Cu2K4Sb3Te8 (space group P-3m1, no. 164), metal: K
functional: r2SCAN
reductive stability limit versus potassium metal: 1.98 V
specific capacity for the first step of reduction by potassium: 48 mAh/g
anodic limit vs. K: 2.12 V
first-step K extraction capacity: 14 mAh/g

K3MnO4 (space group I-42m), metal: K
functional: r2SCAN+U
reductive stability limit versus potassium metal: 0.66 V
specific capacity for the first step of reduction by potassium: 113 mAh/g
anodic limit vs. K: 2.82 V
first-step K extraction capacity: 170 mAh/g